First-principles data

compound & space group & method & E$_{form}$ [eV per atom] \\
\hline
rhombohedral CsCa(NO$_2$)$_3$ & R3 & r²SCAN & -1.10 \\
hexagonal V$_4$GaSnC$_2$ & P$\bar{6}$m2 & r²SCAN & -0.46 \\
wurtzite BeSe & - & r²SCAN & -0.93 \\
monoclinic Pr$_2$SnSi$_2$S$_8$ & Cc & r²SCAN & -1.39 \\